{"compound": "ZnPdYGe2", "space_group": "I-4m2, tetragonal", "system": "on the lattice of YPdZnSi2", "method": "BLYP", "computed band gap [eV]": 0.00}
{"compound": "TaWS3Te", "space_group": "P3m1", "method": "r²SCAN", "computed band gap [eV]": 0.00}
{"compound": "Mg2HgZn2Se5", "space_group": "I-4m2", "system": "at 1 GPa", "method": "HISS+SOC", "computed band gap [eV]": 2.21}
{"compound": "Ti3Al", "space_group": "I4/mmm", "system": "on the lattice of Ti3In", "method": "HISS", "computed band gap [eV]": 0.00, "observed": "unstrained Ti3Al (P63/mmc): band gap 0 eV (metallic, no gap)"}
{"compound": "Rh4Cr", "space_group": "I4/m, tetragonal", "system": "+1% uniaxial strain along [100], other dimensions held", "method": "AM05+SOC", "computed band gap [eV]": 0.00}
{"compound": "Bi2SrBaS5", "space_group": "Cm, monoclinic", "system": "+2.4% shear strain between [100] and [010]", "method": "DD-r2SCANH", "computed band gap [eV]": 2.18}
{"compound": "Ca6HfO8", "space_group": "Fm-3m", "method": "HISS", "computed band gap [eV]": 6.74}
{"compound": "Sr2OIBr", "space_group": "Ima2, orthorhombic", "system": "+1.5% biaxial strain in the (100) plane, other dimensions held", "method": "r2SCANh", "computed band gap [eV]": 4.68}
{"compound": "MoN", "space_group": "P6_3/mmc, hexagonal", "method": "HSE12s", "computed band gap [eV]": 0.00, "observed": "MoN (phase not stated): band gap 0 eV (a metal, no gap)"}
{"compound": "SO3", "space_group": "P21/c", "system": "+3% biaxial strain in the (010) plane, other dimensions held", "method": "GW (G₀W₀@HSE06)", "computed band gap [eV]": 9.77}
{"compound": "K2TeCl4I2", "space_group": "I4/m, tetragonal", "method": "DD-r2SCANH", "computed band gap [eV]": 3.44}
{"compound": "ZnBaOSe", "space_group": "P6_3mc, hexagonal", "system": "on the lattice of BaZnOS", "method": "HSE", "computed band gap [eV]": 3.41}
{"compound": "Ag2TlInI4", "space_group": "P2/m", "method": "r2SCAN+rVV10", "computed band gap [eV]": 1.80}
{"compound": "B4N3P", "space_group": "Cm, monoclinic", "method": "LDA (VWN)", "computed band gap [eV]": 0.75}
{"compound": "HgSbO2F", "space_group": "P2_1/m, monoclinic", "system": "on the lattice of CdSbO2F", "method": "DD-r2SCANH+SOC", "computed band gap [eV]": 2.49}
{"compound": "Pt3YP", "space_group": "P4mm, tetragonal", "method": "HSEsol", "computed band gap [eV]": 0.00}